## aqueous [Fe(C6H4O2)2(H2O)]²⁻ ion, square pyramidal, quintet, ligand bound by 4 phenolic O; ligand, in any protonation state: catecholate
B3LYP-D4/C-PCM with 12 explicit outer waters results
average of the Fe–O(Ar) bond lengths: 2.095 Å
⟨r(Fe–OH2)⟩: 2.151 Å
number of H-bonds donated to outer-shell waters: 2
number of hydrogen bonds accepted from outer-sphere water molecules: 8